[HISS] Al1 Li1 O6 Si2 (space group #15), (001) surface, 9.8 Å thick film (remark: doubtful: it includes the strain energy of another functional's geometry): surface formation energy = 1.6 J/m²
[PBEsol] ZrTiZnGa (space group I-4m2), (100) surface, 4.1 Å film: surface formation energy = 1.8 J/m²